First-principles data

r²SCAN gives La4Sc4AsSe10Br [P1] a net magnetic moment of 0.00 μB/atom.

MS2 gives Sr3Zn3Ge4O14 [P1] a net magnetic moment of 0.00 μB/atom.

r²SCAN predicts that OsPd11Au4Sn16 [C2/m] has a net magnetic moment of 0.00 μB/atom.

rev-vdW-DF2 gives gallium monosulfide (GaS) [P-3c1] a net magnetic moment of 0.00 μB/atom.

r²SCAN gives Sc6HfB8N2Cl [R3m] a net magnetic moment of 0.00 μB/atom.

r2SCAN+D4 predicts that ordered Ta2Se0.5S0.5 [P4mm] has a net magnetic moment of 0.00 μB/atom.

r2SCAN+rVV10 gives Li2TlCa4InO8 [Cmmm] a net magnetic moment of 0.00 μB/atom.

r²SCAN predicts that CsHg4In2Ga3Se6S6 [P1] has a net magnetic moment of 0.00 μB/atom.

r²SCAN gives CuHg2GaS4 [I-42m] a net magnetic moment of 0.00 μB/atom.

r2SCAN+rVV10 gives TiSnS2 [P-3m1] a net magnetic moment of 0.00 μB/atom.

r²SCAN gives Na2Mg2NiGa4Al18Ti2O41 [C2/m] a net magnetic moment of 0.00 μB/atom.

GGA-PBEsol predicts that Ta2ZnC [P-3m1] has a net magnetic moment of 0.00 μB/atom.

r²SCAN predicts that HfTa2C3 [P4/nmm] has a net magnetic moment of 0.00 μB/atom.

r²SCAN predicts that BaSi7N10 [P1] has a net magnetic moment of 0.00 μB/atom.

r²SCAN predicts that Gd25Rh53 [R3] has a net magnetic moment of 2.23 μB/atom.

r2SCAN+rVV10 predicts that TlInTeO6 [P-42_1m] has a net magnetic moment of 0.00 μB/atom.

r²SCAN gives Ho2GeO5 [P21/c] (remark: 4f moments left out) a net magnetic moment of 0.00 μB/atom.

r2SCAN+rVV10 gives NaLa2Ti6Bi10 [Fmmm] (remark: the magnetic order is undecided) a net magnetic moment of 0.03 μB/atom.

r²SCAN gives In2HfN2 [P-3m1] a net magnetic moment of 0.00 μB/atom.

r2SCAN+rVV10 gives NaHg2AlTe4 [I-42m] a net magnetic moment of 0.00 μB/atom.

r2SCAN+rVV10 predicts that TaNi2Te2 [Pnma] has a net magnetic moment of 0.00 μB/atom.

r2SCAN+rVV10 predicts that NaGaGe [P4/nmm] has a net magnetic moment of 0.00 μB/atom.

r2SCAN+rVV10 predicts that Y2OsI2 [R-3m] has a net magnetic moment of 0.00 μB/atom.

r2SCAN+rVV10 gives Ni4IrCu9Ga2 [Cmmm] a net magnetic moment of 0.00 μB/atom.

r2SCAN+U gives CrTaMo2O10 [P4/n] a net magnetic moment of 0.00 μB/atom.

r2SCANh gives BaCd18Zn17Se36 [I-42m] a net magnetic moment of 0.00 μB/atom.

r2SCAN+U+rVV10 gives NaNi2AlO6 [P2/m] a net magnetic moment of 0.00 μB/atom.

r²SCAN gives La2NSe [P4/nmm] a net magnetic moment of 0.00 μB/atom.

GGA-PBEsol gives Ti7AgGa2 [P4/mmm] a net magnetic moment of 0.00 μB/atom.

r²SCAN gives lithium perchlorate (LiClO4) [Pnma] a net magnetic moment of 0.00 μB/atom.

r2SCAN+U+rVV10 predicts that CuSe2O7 [C2/c] has a net magnetic moment of 0.00 μB/atom.

r²SCAN predicts that WC-type hafnium monosulfide has a net magnetic moment of 0.00 μB/atom.